First-principles data

When a neutral Ta vacancy in TaWMo2 (Fm-3m) (32-atom cell) is calculated with DFT-PBEsol, the mean outward shift of the defect site's first shell of neighbours is -0.048 Å and the largest shift of a host atom is 0.048 Å.
We ran DFT-PBEsol on La1 Pb1 Si1 Zn3 (P6$_3$/mmc) and found that its formation energy is -0.04 eV per atom.
When the (010) C2 La1 Ni1 surface (Amm2) (9.1 Å film) is calculated with DFT-r2SCAN, the work function is 3.31 eV.
When F3 Li2 N3 Nb2 (C2) is calculated with HSE06@PBE, the theoretical band gap is 2.80 eV.
When the point defect In$_{Pb}$ in Pb1 Sn1 (R$\bar{3}$m) (1 in 16) is calculated with DFT-PBEsol (remark: doubtful), the lattice constant c is 16.68 Å.
Measurements on Zr (α (hcp), P63/mmc) find a mean surface energy of 1.9 J/m². When the (0001) surface of omega-Zr (P6/mmm) (5.2 Å film) is calculated with DFT-r2SCAN (remark: doubtful: it includes the strain energy of another functional's geometry), the surface energy is 2.25 J/m².
When the (11-20) surface of In2AlP2As (P3m1) (8.3 Å film) is calculated with RPBE, the ionization potential is 5.13 eV.
When the point defect Cl$_{O}$ in a sheet of Mg1 O3 Ti1 (1 in 18) is calculated with WC (remark: doubtful), the ionization potential is 2.62 eV.
We ran DFT-PBEsol on the neutral point defect V$_{Si}$ (site 3 of 3) in C5 Ge1 Pb3 Si3 (P3m1) (36-atom cell, from the pure elements) (remark: doubtful: it includes the strain energy of another functional's geometry) and found that its formation energy is 1.00 eV.
When Hf1 O8 Zr3 (P$\bar{4}$2m) is calculated with DFT-HSE06, the theoretical widest gap near the Fermi level is 5.783 eV and the theoretical gap between filled and empty levels is 5.783 eV.
We ran DFT (LDA) on the (100) surface of Sr4MgZnN4 (Cmmm) (10.8 Å film) and found that its electron affinity is 2.53 eV.
We ran DFT-PBE on LaRu2P2 (I4/mmm) and found that its formation energy is -1.04 eV per atom.